Computed values

With RPBE on r2SCAN+rVV10 geometries, we obtain for a wurtzite Al0.67Sc0.33N(0001) film sandwiched between two Pt(111) electrodes under short-circuit boundary conditions (8-cation-plane film, zigzag-chain ordered alloy, fcc Pt electrodes strained in-plane to match the film, sharp interfaces, single domain, Nb monolayer in place of the interfacial Pt plane of the top electrode, P directed away from the top interface) (remark: not checked against measurements; an electrode reconstructed) a shift in the top-interface electron SBH from the unmodified interface's of -0.94 eV.
With r2SCAN, we obtain for the lutetium-lithium pair (Lu(Hf)–Li(i)) in m-HfO2 (charge state 0) a mean QTAIM charge q(O) of 3 atoms 3.3 Å from the centre of the defect of -1.37 e, a Bader charge on a single Hf atom at 3.3 Å from the defect centre of 2.64 e, a Bader charge on a single Hf atom at 3.6 Å from the defect centre of 2.61 e, a Bader charge on a single O atom at 3.9 Å from the defect centre of -1.36 e, a Bader charge on a single O atom at 4.8 Å from the defect centre of -1.30 e and a Bader charge on a single O atom at 5.2 Å from the defect centre of -1.36 e.